HSE06 ΔSCF on r²SCAN+rVV10 geometries predicts that a surface Zr atom (bonded to 6 O, and to Cl of the adsorbate; 1.6 Å below the adsorbate-free surface's top heavy atom) beside reacted SOCl2 (split into OS (on O and Zr), HCl (with H from the slab, on Zr) and Cl (on Zr)) on hydroxylated monoclinic ZrO2(-111), with 4.5 bridging OH per nm² (coverage 0.75 per nm²) (remark: its lab check passed, but had no case like this; other products may be lower; less sure for a transition metal in a compound) has a core-level Zr 3d5/2 binding-energy shift (relative to the substrate's own line) of -0.25 eV.